Calculated properties

Q: What does r²SCAN+rVV10 give for one H2 molecule in SnO2 (amorphous) (at one cell's bottleneck, in a ring of 5 Sn and 5 O atoms, centred 1.66 Å from the nearest atom of the undisturbed glass, closest contact H to O 1.70 Å, at the transition state) (remark: a learned potential made the glass; for the intact gas, which may also react with the glass)?
A: The atoms-in-molecules (AIM) net molecular charge is -0.01 e, the bond length r of the molecule is 0.749 Å, the maximum atomic displacement of the glass is 0.39 Å and the strain energy E_strain of the host glass is 0.43 eV.